* TeI4 in I41/amd: r2SCAN+rVV10 formation energy per atom -0.12 eV atom⁻¹; vs experiment: TeI4 (phase not stated): formation enthalpy -0.0744 eV/atom (298.15 K, heat of solution)
* GeP4Rb4S12 in No. 15: r2SCAN formation energy per atom -0.80 eV atom⁻¹
* lithium orthothiogermanate in No. 62: r2SCAN0 formation energy per atom -1.27 eV atom⁻¹
* TlSe-type thallium indium telluride: PBEsol formation energy per atom -0.33 eV atom⁻¹
* PrPt2 in Fd-3m: vdW-DF3-opt2 formation energy per atom -1.05 eV atom⁻¹
* vanadyl molybdate in No. 85: LAK formation energy per atom -2.42 eV atom⁻¹
* SiI4 in Pa-3: BLYP (remark: it relaxed far from the starting structure) formation energy per atom -0.42 eV atom⁻¹; vs experiment: formation enthalpy -0.398 eV/atom
* GaKSe4Sn in No. 23: HSEsol formation energy per atom -0.80 eV atom⁻¹